Computed values

When the reaction Rh(acac)(cod)* → Rh(cod)* + acac* on Rh(111) precovered with 23.5 B per nm² (1.57 nm² cell, acac: acetylacetonate, cod: 1,5-cyclooctadiene) is calculated with harmonic transition-state theory on rev-vdW-DF2 (remark: this method missed its lab check on clean surfaces' barriers; the surface itself rearranges; an adsorbed state may be short-lived; the layer has a lower arrangement that the search missed; the barrier may be far too high, as the path may not begin at the reactant's lowest pose; the saddle has no imaginary mode on a rigid slab; the search may have missed a lower arrangement of the layer; DFT didn't follow the whole path; the saddle is mainly another motion than the bond's breaking; may be too fast, as any rise to the separated fragments isn't counted), the log10 of the rate constant of the forward reaction in s⁻¹ at 200 °C is 8.1, the log10 of the rate constant of the forward reaction in s⁻¹ at 300 °C is 9.0 and the log10 of the rate constant of the forward reaction in s⁻¹ at 400 °C is 9.6.
When I loss from AlI3* to give AlI2* and I* on the Al-terminated (110) facet of Al3Ti already carrying 17.9 Ti adatoms per nm² (slab area 1.4 × 10⁻¹⁴ cm² per cell) is calculated with harmonic transition-state theory on RPBE//rev-vdW-DF2 (remark: the surface itself rearranges; the program warned about an electronic state; an adsorbate has partly split; it may split as it lands; the saddle is mainly another motion than the bond's breaking; may be too fast, as any rise to the separated fragments isn't counted; further bonds break past the saddle), the log10 of the rate constant of the forward reaction in s⁻¹ at 200 °C is 11.8, the log10 of the rate constant of the forward reaction in s⁻¹ at 300 °C is 11.9 and the log10 of the rate constant of the forward reaction in s⁻¹ at 400 °C is 12.0.